* amorphous InGaZnO4 of low density (4.75 g/cm³), In atom (neighbours O at 2.05, 2.07, 2.10, 2.21 and 2.23 Å; nearest metal Ga at 2.91 Å; 3.51 Å from the defect) at interstitial H (charge 0; as H on metal; nearest metals Zn at 1.6 Å, In at 2.1 Å, Zn at 3.2 Å, In at 3.5 Å and Ga at 3.6 Å): r²SCAN (remark: a learned potential made the glass; the structure isn't a minimum in HSE06; this method's Ga and In couplings were 30 to 70% too small in two measured radicals; the isotropic part lacks core polarization; this form is never the stable one in HSE06) Fermi contact term for ¹¹⁵In -40.8 MHz, ¹¹⁵In hyperfine coupling tensor principal component (smallest in magnitude) -39.7 MHz, second-strongest principal hyperfine coupling to the indium-115 nucleus -40.3 MHz, ¹¹⁵In hyperfine interaction along the principal axis of strongest coupling -42.4 MHz